Simulation summary

pyrrole adsorbed on amorphous SiO2 with 4.1 Si-CH3 per nm², intact molecule, surface coverage 0.69 nm^-2
functional: ωB97M-V//r2SCAN+rVV10
remark: not checked against measurements; one small patch, and a learned potential made the glass
electronic adsorption energy ΔE_ads, exothermic negative: -0.74 eV